DFT results

Compound & Symmetry & Case & Functional & Remark & Result \\
\hline
ordered Sn₀.₂₅Si₀.₇₅O₂ & C2, No. 5 & neutral Si vacancy (V_{Si}) (site 1 of 2), 24-atom supercell, referenced to the pure elements & r2SCAN+rVV10 & doubtful: it includes the strain energy of another functional's geometry & formation energy 16.61 eV \\
Mo₃TaTi₂ (110) surface & P4mm, No. 99 & 8.9 Å thick film & r²SCAN & - & average DOS within approximately ±0.2 eV of the Fermi level 0.933 states/eV per atom \\